Simulation summary

Compound	Space group	Case	Theory	Remark	Substitutional energy [eV]
Y3ZrAs4	Cmmm	As-site Ge (next to 4 Y and 2 Zr), 1 out of 16	r2SCAN-L	doubtful: it includes the strain energy of another functional's geometry	1.20
Ta5VPt2	P-4m2	Pt-site Al, 1 out of 8	DFT-r2SCAN	-	0.83
Ni3InC	R-3m	C-site N, 1 out of 7	rev-vdW-DF2	doubtful: it includes the strain energy of another functional's geometry	-0.54
4H-NbSe2	P-6m2	Bi substituting for Se (site 4 of 4), 1 in 24	r2SCAN+D3(BJ)	-	2.05
Ba4PoI4	C2/m	S substituting for I (5-fold site), 1 in 12	PET-MAD-S 1.6 (machine-learned potential)	-	-1.50
triclinic silver dimolybdate	-	Ag-site Mg (5-fold site), 1 out of 8	DFT-PBEsol	-	-4.27
MgZn2Al2	I4/mmm	Ni substituting for Zn, 1 in 10	AM05	doubtful: it includes the strain energy of another functional's geometry	-0.71
CuSn2As3	Cc	As-site S (site 2 of 3), 1 out of 18	MS-PBEl	doubtful: it includes the strain energy of another functional's geometry	0.35
tantalum(V) oxide (Ta2O5)	Cmmm	Ta-site Sn, 1 out of 8	PET-OMat-S (machine-learned potential)	-	5.93
β-Ti3Au	Pm-3n	V substituting for Au, 1 in 8	AM05	doubtful: it includes the strain energy of another functional's geometry	2.12
LaAu2Ge2	I4/mmm	Au-site Ni, 1 out of 10	DFT-PBEsol	-	-0.16
AlB2-type hafnium diboride	-	B-site Br, 1 out of 16	WC	doubtful: it includes the strain energy of another functional's geometry	9.61